Simulation summary

[PBEsol on HSE06 geometries] monoclinic HfO2 (P21/c), Sc on Hf's site, charge +1, spin 1, about C1 symmetry, nucleus: O with 2 Hf at 2.16 to 2.27 Å and 1 Sc at 2.19 Å, 2.72 Å from the atom with the most spin (remark: a lower, rearranged state exists): isotropic ¹⁷O hyperfine coupling a = -14.3 MHz, axial ¹⁷O hyperfine coupling b (A∥ = a + 2b) = -31.0 MHz, quadrupole coupling eQVzz/h of ¹⁷O = -6.40 MHz, net spin on the atom (in its Voronoi cell) = 0.581 electrons